Computed values

Task: estimate the vdW-DF2 result for TaF5 adsorbate on TiN(111) capped with a saturated NH layer in place of the next N layer (coverage 1.08 per nm², intact) (remark: an idealized termination).
Answer: shortest bond from adsorbate Ta to surface N 2.26 Å